Relaxed structures from a DFT study of B on Ga's site at the perfect screw dislocation in GaAs (F-43m)

They can include metastable forms and reference structures, such as a clean host or a free molecule. Learned potentials proposed many of the starting structures, and made any amorphous part.

The defect in the dipole's cell (As288BGa287), relaxed in r2SCAN:
576
Lattice="21.2493 -19.6576 2.0034 20.655 19.6576 -2.0062 0 0 16.0337" pbc="T T T"
Ga 30.104 10.223 -0.968
Ga 13.839 6.891 -0.677
As 13.842 9.345 -0.746
As 27.775 9.449 -0.749
Ga 16.156 10.179 -0.595
Ga 23.128 10.25 -0.563
As 16.152 12.634 -0.558
Ga 25.431 13.553 -0.589
As 18.511 6.124 -0.504
As 25.478 6.126 -0.539
Ga 20.822 6.963 -0.484
As 20.811 9.418 -0.526
As 23.116 12.709 -0.503
Ga 18.462 13.474 -0.47
Ga 18.543 3.671 -0.361
Ga 25.502 3.651 -0.372
As 18.437 15.928 -0.321
Ga 20.738 16.78 -0.292
Ga 23.305 0.445 -0.047
Ga 40.724 0.399 0.03
As 20.659 19.23 -0.027
Ga 5.789 0.481 0.113
As 27.646 -0.293 0.164
Ga 29.95 0.561 0.323
As 25.699 -3.659 0.373
Ga 14.126 -2.955 0.381
As 5.688 2.922 0.385
Ga 35.976 3.61 0.434
Ga 27.985 -2.751 0.494
As 33.666 2.739 0.611
Ga 8.004 3.697 0.619
As 11.856 -3.885 0.693
As 8.008 6.164 0.732
As 30.395 -6.931 0.835
Ga 11.811 -6.301 0.773
Ga 31.263 6.92 0.91
As 10.332 9.408 0.98
As 31.279 9.387 0.984
As 9.46 -6.977 1.122
Ga 10.328 6.945 1.06
Ga 32.706 -6.14 1.201
As 28.914 6.186 1.222
Ga 12.664 10.177 1.21
As 32.687 -3.656 1.297
As 12.729 2.786 1.329
Ga 28.903 3.743 1.306
Ga 26.617 10.271 1.296
As 15.017 6.092 1.374
As 17.324 9.379 1.427
As 24.301 9.438 1.424
As 26.617 12.734 1.366
Ga 14.979 13.452 1.431
Ga 7.041 -2.77 1.529
Ga 15.033 3.634 1.519
As 21.993 6.153 1.527
Ga 17.332 6.923 1.476
Ga 24.311 6.979 1.452
Ga 19.638 10.216 1.478
As 19.625 12.671 1.529
Ga 21.936 13.508 1.526
As 4.74 -3.644 1.588
Ga 35.022 -2.923 1.588
As 26.645 2.634 1.616
As 10.717 -0.568 1.66
As 19.714 2.85 1.679
Ga 22.015 3.699 1.665
As 21.899 15.962 1.684
As 34.865 -0.479 1.914
Ga 12.952 0.37 1.917
B 26.604 0.447 1.855
As 17.518 -0.451 2.021
As 24.615 -0.284 1.959
Ga 2.282 0.436 2.006
Ga 19.814 0.403 1.966
Ga 37.199 0.374 2.012
As 6.958 -0.334 2.097
As 20.005 -16.808 2.295
Ga 22.308 -15.954 2.309
As 22.239 -3.643 2.277
Ga 17.576 -2.903 2.271
Ga 24.548 -2.762 2.301
As 22.283 -13.499 2.444
As 19.941 -6.968 2.438
Ga 22.255 -6.11 2.438
As 15.274 -3.753 2.402
As 37.163 2.815 2.39
Ga 4.533 3.731 2.407
Ga 17.627 -12.739 2.492
Ga 24.595 -12.661 2.516
As 17.626 -10.278 2.542
As 24.593 -10.201 2.544
Ga 19.941 -9.43 2.49
Ga 15.279 -6.208 2.538
As 15.309 -13.582 2.593
As 26.909 -6.901 2.6
As 29.263 -3.613 2.597
Ga 10.614 -2.916 2.612
Ga 26.906 -9.357 2.677
As 9.176 3.013 2.721
Ga 32.473 3.643 2.747
Ga 12.956 -9.489 2.761
As 12.967 -7.036 2.773
Ga 29.236 -6.086 2.786
As 32.475 6.104 2.841
Ga 29.984 0.617 2.9
Ga 30.109 10.238 3.039
Ga 9.078 0.607 3.067
As 11.522 6.112 3.135
As 33.916 -7.029 3.198
Ga 8.289 -6.105 3.19
Ga 11.525 3.643 3.228
As 30.132 3.011 3.263
Ga 13.841 6.92 3.335
Ga 27.78 6.989 3.273
As 13.83 9.382 3.267
As 27.783 9.447 3.269
As 8.316 -3.633 3.363
Ga 31.555 -2.901 3.364
As 25.482 6.128 3.429
Ga 16.151 10.191 3.413
Ga 23.126 10.242 3.443
Ga 25.428 13.544 3.41
As 18.504 6.113 3.504
Ga 20.817 6.955 3.52
As 20.809 9.41 3.48
As 16.142 12.647 3.45
As 23.115 12.7 3.502
Ga 18.454 13.483 3.54
As 36.215 -3.752 3.572
As 27.741 -0.222 3.619
As 16.221 2.811 3.583
Ga 18.532 3.658 3.647
Ga 25.502 3.658 3.552
Ga 38.517 -2.906 3.7
Ga 3.544 -2.837 3.652
As 23.181 2.89 3.691
As 18.422 15.939 3.691
Ga 20.725 16.788 3.722
As 38.446 -0.454 3.95
Ga 23.321 0.447 3.918
As 3.386 -0.397 3.993
As 21.024 -0.415 3.967
Ga 16.277 0.372 3.964
Ga 40.742 0.401 4.004
As 20.632 19.237 3.997
As 13.946 -0.481 4.067
Ga 5.654 0.438 4.077
Ga 33.855 0.37 4.061
As 23.48 -16.772 4.288
Ga 18.822 -15.999 4.33
As 18.751 -3.719 4.286
Ga 21.052 -2.862 4.25
As 31.607 -0.561 4.326
Ga 18.769 -6.173 4.435
As 25.675 -3.629 4.374
Ga 14.082 -2.926 4.387
Ga 27.932 -2.691 4.35
As 5.709 2.907 4.395
As 18.8 -13.542 4.475
As 25.761 -13.473 4.527
Ga 21.112 -12.695 4.456
As 21.106 -10.237 4.496
Ga 23.42 -9.393 4.53
As 16.459 -7.017 4.526
As 23.414 -6.933 4.469
Ga 35.978 3.631 4.459
Ga 14.144 -12.76 4.643
Ga 16.459 -9.472 4.563
Ga 25.729 -6.093 4.558
As 33.672 2.786 4.649
Ga 28.074 -12.652 4.697
As 14.147 -10.309 4.713
As 28.075 -10.199 4.703
As 11.748 -3.664 4.678
Ga 7.997 3.834 4.679
As 30.408 -6.961 4.849
Ga 11.759 -6.151 4.773
As 7.987 6.257 4.755
Ga 30.4 -9.417 4.934
Ga 31.282 6.94 4.912
As 10.336 9.418 4.992
As 31.289 9.401 4.987
As 9.452 -6.954 5.136
Ga 10.333 6.96 5.069
Ga 32.76 -6.292 5.197
As 28.963 6.162 5.243
As 32.797 -3.876 5.281
Ga 12.663 10.187 5.253
Ga 26.606 10.278 5.297
As 12.722 2.737 5.368
Ga 28.959 3.698 5.36
As 15.012 6.075 5.378
Ga 24.311 6.957 5.445
As 17.323 9.376 5.431
As 24.3 9.422 5.424
As 26.602 12.732 5.376
Ga 7.061 -2.812 5.503
Ga 15.03 3.61 5.534
As 21.99 6.152 5.532
Ga 17.328 6.916 5.484
Ga 19.638 10.215 5.483
As 19.629 12.672 5.532
Ga 14.978 13.448 5.454
Ga 21.943 13.513 5.53
As 4.747 -3.659 5.587
Ga 35.067 -2.954 5.594
As 26.644 2.925 5.601
Ga 9.043 0.555 5.675
As 19.713 2.851 5.683
Ga 22.013 3.702 5.672
As 21.911 15.97 5.685
Ga 26.731 0.485 5.78
As 35.118 -0.504 5.93
Ga 19.82 0.402 5.923
As 17.528 -0.456 5.959
As 6.834 -0.391 6.027
As 24.439 -0.377 5.977
Ga 37.365 0.376 6.018
Ga 12.857 0.331 6.13
Ga 2.274 0.437 6.052
As 20.005 -16.809 6.297
Ga 22.308 -15.96 6.311
As 22.211 -3.679 6.296
Ga 17.571 -2.904 6.262
Ga 24.511 -2.817 6.335
As 22.286 -13.503 6.45
As 15.27 -3.757 6.38
As 37.192 2.811 6.391
Ga 4.53 3.73 6.388
Ga 17.628 -12.734 6.504
Ga 24.597 -12.66 6.524
Ga 19.937 -9.436 6.502
As 19.93 -6.979 6.452
Ga 15.281 -6.211 6.531
Ga 22.241 -6.134 6.453
As 29.205 -3.616 6.543
As 15.313 -13.568 6.613
As 17.624 -10.276 6.555
As 24.589 -10.204 6.55
As 26.9 -6.92 6.601
Ga 12.962 -9.481 6.734
Ga 26.907 -9.379 6.677
As 12.963 -7.026 6.72
As 9.171 2.871 6.653
Ga 29.213 -6.079 6.765
Ga 10.612 -3.015 6.825
Ga 32.431 3.645 6.791
As 31.64 -0.589 6.923
As 32.46 6.109 6.856
Ga 30.108 10.233 7.047
As 10.702 -0.589 7.083
As 11.506 6.107 7.14
Ga 8.269 -6.112 7.209
Ga 31.543 -3.014 7.162
Ga 11.481 3.643 7.205
As 33.909 -7.017 7.269
As 30.124 2.872 7.343
Ga 13.84 6.891 7.341
Ga 27.775 7.019 7.255
As 13.841 9.346 7.272
As 27.778 9.465 7.264
As 8.274 -3.654 7.402
Ga 16.156 10.179 7.423
Ga 23.132 10.245 7.445
Ga 25.432 13.552 7.425
As 18.514 6.122 7.511
As 25.47 6.176 7.457
Ga 20.826 6.963 7.529
As 20.813 9.417 7.488
As 16.151 12.635 7.46
As 23.118 12.706 7.51
Ga 18.461 13.475 7.548
As 36.21 -3.757 7.609
As 16.245 2.817 7.598
Ga 25.485 3.724 7.612
Ga 38.509 -2.908 7.724
Ga 3.56 -2.829 7.653
As 23.178 2.889 7.696
Ga 18.543 3.669 7.655
As 18.435 15.929 7.697
Ga 20.737 16.779 7.726
As 27.779 -0.381 7.921
Ga 33.798 0.329 7.864
Ga 23.234 0.441 7.936
As 38.439 -0.461 8.02
As 3.484 -0.384 8.006
As 20.942 -0.418 7.985
Ga 16.445 0.381 7.96
Ga 40.724 0.399 8.045
As 20.655 19.23 7.991
As 14.2 -0.502 8.051
Ga 5.788 0.482 8.13
As 23.472 -16.769 8.3
Ga 18.835 -15.991 8.339
As 18.726 -3.719 8.294
Ga 21.027 -2.867 8.26
Ga 29.981 0.556 8.323
Ga 18.754 -6.174 8.444
As 25.701 -3.652 8.393
Ga 14.128 -2.952 8.395
As 5.688 2.923 8.402
As 18.807 -13.538 8.482
As 25.763 -13.471 8.538
Ga 21.117 -12.696 8.463
As 21.108 -10.241 8.504
Ga 23.42 -9.401 8.541
As 16.442 -7.013 8.536
As 23.411 -6.946 8.48
Ga 28.014 -2.799 8.464
Ga 35.979 3.608 8.451
Ga 16.448 -9.471 8.573
Ga 25.724 -6.106 8.566
As 33.671 2.735 8.625
Ga 8.004 3.698 8.636
Ga 14.131 -12.746 8.656
Ga 28.07 -12.628 8.741
As 14.126 -10.283 8.722
As 28.075 -10.177 8.727
As 11.859 -3.881 8.708
As 8.008 6.166 8.748
As 30.396 -6.929 8.846
Ga 11.814 -6.296 8.789
Ga 30.405 -9.397 8.943
Ga 31.288 6.957 8.926
As 10.329 9.416 9.001
As 31.293 9.414 9.002
As 9.463 -6.969 9.137
Ga 10.326 6.951 9.079
Ga 32.706 -6.141 9.216
As 28.942 6.256 9.239
Ga 12.663 10.179 9.227
As 32.689 -3.657 9.31
As 12.731 2.786 9.347
Ga 28.953 3.836 9.316
Ga 26.619 10.277 9.313
As 15.02 6.092 9.391
As 17.326 9.378 9.444
As 24.3 9.449 9.441
As 26.619 12.739 9.383
Ga 14.976 13.451 9.449
Ga 7.042 -2.77 9.545
Ga 15.035 3.633 9.537
As 21.993 6.155 9.543
Ga 17.336 6.921 9.493
Ga 24.305 6.995 9.469
Ga 19.64 10.215 9.494
As 19.626 12.67 9.546
Ga 21.939 13.504 9.542
As 4.741 -3.644 9.604
Ga 35.023 -2.925 9.603
As 26.667 2.907 9.604
As 10.722 -0.566 9.677
As 19.714 2.851 9.697
Ga 22.015 3.7 9.684
As 21.9 15.959 9.701
As 34.881 -0.481 9.929
Ga 12.959 0.37 9.933
Ga 26.611 0.44 9.905
As 17.51 -0.452 10.037
As 24.345 -0.397 9.991
Ga 2.279 0.436 10.024
Ga 19.802 0.404 9.982
Ga 37.209 0.374 10.028
As 6.96 -0.334 10.112
As 20.005 -16.808 10.311
Ga 22.308 -15.954 10.325
As 22.197 -3.692 10.297
Ga 17.574 -2.903 10.287
Ga 24.498 -2.837 10.332
As 15.273 -3.75 10.418
As 37.166 2.814 10.407
Ga 4.533 3.731 10.424
As 22.283 -13.5 10.461
Ga 17.625 -12.744 10.509
Ga 24.594 -12.661 10.533
Ga 19.933 -9.444 10.507
As 19.922 -6.988 10.455
Ga 22.231 -6.144 10.457
As 15.309 -13.584 10.61
As 17.619 -10.285 10.559
As 24.592 -10.203 10.561
As 26.908 -6.901 10.616
Ga 15.282 -6.204 10.554
As 29.258 -3.615 10.618
Ga 10.617 -2.913 10.629
Ga 26.904 -9.356 10.692
As 9.176 3.014 10.737
Ga 12.967 -9.475 10.777
As 12.971 -7.026 10.79
Ga 29.236 -6.084 10.796
Ga 32.475 3.637 10.763
Ga 30.012 0.607 10.93
As 32.476 6.102 10.856
Ga 9.08 0.608 11.083
Ga 30.113 10.248 11.059
As 33.913 -7.027 11.217
Ga 8.292 -6.1 11.207
Ga 11.525 3.644 11.245
As 11.522 6.114 11.151
As 30.127 3.011 11.273
Ga 27.782 7.008 11.298
As 13.83 9.382 11.284
As 27.785 9.463 11.291
As 8.318 -3.629 11.38
Ga 31.554 -2.909 11.375
Ga 13.842 6.92 11.352
Ga 16.152 10.191 11.429
Ga 25.429 13.543 11.429
As 18.507 6.111 11.522
As 25.47 6.182 11.469
Ga 20.819 6.956 11.539
As 20.81 9.411 11.498
Ga 23.128 10.24 11.467
As 16.142 12.647 11.467
As 23.117 12.698 11.522
As 36.212 -3.752 11.591
As 16.223 2.811 11.602
Ga 25.489 3.729 11.59
Ga 18.454 13.482 11.557
Ga 38.515 -2.906 11.718
Ga 3.544 -2.838 11.668
As 23.186 2.888 11.705
Ga 18.534 3.655 11.667
As 18.422 15.938 11.708
Ga 20.726 16.786 11.738
As 27.898 -0.322 11.928
As 38.443 -0.455 11.973
As 3.386 -0.398 12.01
As 20.967 -0.424 12.01
Ga 16.283 0.373 11.988
Ga 23.242 0.439 11.976
Ga 40.739 0.399 12.024
As 20.632 19.236 12.015
As 13.951 -0.48 12.088
Ga 5.654 0.438 12.093
Ga 33.885 0.367 12.081
As 23.479 -16.772 12.306
Ga 18.824 -16 12.348
As 18.74 -3.726 12.306
Ga 21.04 -2.873 12.274
As 31.649 -0.566 12.333
As 25.69 -3.638 12.397
Ga 14.084 -2.925 12.406
As 5.709 2.907 12.411
As 18.799 -13.543 12.492
As 25.761 -13.472 12.544
Ga 21.112 -12.698 12.474
As 21.104 -10.241 12.514
Ga 23.418 -9.399 12.549
As 16.454 -7.021 12.544
As 23.409 -6.942 12.486
Ga 18.762 -6.18 12.454
Ga 27.988 -2.756 12.456
Ga 35.98 3.632 12.476
Ga 16.457 -9.476 12.581
Ga 25.722 -6.095 12.574
Ga 14.145 -12.763 12.661
Ga 28.074 -12.65 12.714
As 14.146 -10.311 12.73
As 28.074 -10.197 12.719
As 11.749 -3.661 12.696
As 33.676 2.783 12.665
Ga 7.998 3.834 12.696
Ga 11.762 -6.147 12.791
As 7.987 6.257 12.772
As 30.398 -6.943 12.876
Ga 31.28 6.935 12.926
Ga 30.395 -9.404 12.955
As 10.335 9.421 13.008
As 31.288 9.397 13.004
Ga 10.332 6.961 13.085
As 9.454 -6.946 13.155
Ga 32.756 -6.291 13.217
As 32.793 -3.877 13.298
As 28.96 6.158 13.26
Ga 12.663 10.188 13.269
Ga 26.605 10.279 13.322
As 12.722 2.736 13.384
Ga 28.953 3.692 13.373
As 15.013 6.074 13.395
As 17.323 9.375 13.447
As 26.602 12.733 13.397
Ga 7.062 -2.812 13.52
Ga 17.329 6.916 13.5
Ga 24.308 6.962 13.496
As 24.298 9.426 13.458
Ga 19.638 10.215 13.501
As 19.63 12.672 13.549
Ga 14.978 13.448 13.471
Ga 21.943 13.513 13.548
As 4.748 -3.66 13.604
Ga 35.063 -2.954 13.613
As 26.64 2.917 13.613
Ga 15.031 3.609 13.552
As 21.988 6.154 13.553
Ga 9.043 0.555 13.69
As 19.717 2.849 13.705
Ga 22.017 3.703 13.686
As 21.912 15.97 13.701
Ga 26.732 0.486 13.944
As 17.526 -0.457 13.995
As 35.115 -0.506 13.966
As 6.834 -0.391 14.043
As 24.436 -0.383 13.994
Ga 19.817 0.402 13.977
Ga 37.362 0.374 14.045
Ga 12.858 0.33 14.149
Ga 2.274 0.436 14.069
As 20.005 -16.81 14.315
Ga 22.308 -15.961 14.329
As 22.209 -3.682 14.314
Ga 17.57 -2.906 14.285
Ga 24.511 -2.824 14.347
As 15.269 -3.759 14.4
As 37.191 2.811 14.409
Ga 4.53 3.729 14.406
As 22.286 -13.505 14.468
Ga 17.628 -12.734 14.522
Ga 24.597 -12.661 14.543
Ga 19.936 -9.437 14.519
As 19.928 -6.981 14.469
Ga 22.239 -6.136 14.468
As 15.314 -13.568 14.631
As 17.623 -10.277 14.574
As 24.588 -10.205 14.569
As 26.896 -6.922 14.618
Ga 15.28 -6.213 14.55
As 29.198 -3.6 14.62
Ga 26.907 -9.381 14.695
As 12.962 -7.028 14.738
As 9.171 2.87 14.67
Ga 12.961 -9.483 14.751
Ga 29.202 -6.072 14.804
Ga 10.612 -3.016 14.844
Ga 32.426 3.637 14.805
As 31.601 -0.585 14.933
As 32.454 6.1 14.871
As 10.701 -0.59 15.1
Ga 8.269 -6.112 15.229
Ga 31.55 -3.01 15.183
Ga 11.481 3.642 15.22
As 11.507 6.105 15.154
As 33.908 -7.017 15.287
Ga 27.769 7 15.278
As 8.273 -3.654 15.421
As 30.115 2.858 15.351
As 36.208 -3.757 15.627
As 16.244 2.817 15.617
Ga 38.508 -2.908 15.742
Ga 3.561 -2.829 15.67
As 23.177 2.886 15.712
Ga 33.768 0.332 15.887
As 38.439 -0.461 16.043
As 3.485 -0.384 16.023
As 20.993 -0.41 16.026
Ga 16.438 0.381 15.987
As 14.195 -0.504 16.073
As 23.472 -16.77 16.318
As 18.734 -3.714 16.313
Ga 21.037 -2.858 16.282
Ga 18.835 -15.991 16.357
As 18.808 -13.538 16.499
Ga 21.117 -12.696 16.48
As 21.108 -10.24 16.521
As 23.411 -6.944 16.496
Ga 18.758 -6.17 16.463
As 25.763 -13.472 16.555
Ga 16.447 -9.47 16.592
Ga 23.419 -9.399 16.559
As 16.445 -7.012 16.555
Ga 25.722 -6.109 16.583
Ga 14.127 -12.75 16.674
As 14.124 -10.286 16.74
As 28.075 -10.178 16.745
Ga 28.071 -12.629 16.758
Ga 30.405 -9.399 16.961
